Simulation summary

Compound; Symmetry; Case; Functional; Remark; γ_surf [J m-2]
monoclinic In₅Se(010) slab; #8; 5.8 Å thick layer; SOGGA; doubtful: it includes the strain energy of another functional's geometry; 0.5